Calculated properties

compound, space group, system, method, result
Au4 Ni1 Pt5, P4/mmm, -, GGA-PBEsol, mass density 19.74 g/cm3; mean nearest-neighbor separation 2.717 angstrom; a 2.779 angstrom; lattice constant c 19.84 angstrom; average of the 12 shortest interatomic distances from the Au site 2.827 angstrom
YTiPd6, Pmm2, -, r²SCAN, mass density 9.977 g/cm3; mean nearest-neighbor separation 2.759 angstrom; a 4.500 angstrom; lattice parameter b 5.742 angstrom; lattice constant c 4.994 angstrom; average of the 12 shortest interatomic distances from the Pd site 2.836 angstrom
C1 Cr1 N5 Nb1 W4, Pm, -, r²SCAN, mass density 13.08 g/cm3; mean nearest-neighbor separation 2.142 angstrom; a 5.006 angstrom; lattice parameter b 2.882 angstrom; lattice constant c 8.469 angstrom; β (conventional cell) 90.39 deg
Br5 Cs2 Li2 Na1, P1, Cm order, GGA-PBEsol, mass density 3.582 g/cm3; mean nearest-neighbor separation 2.821 angstrom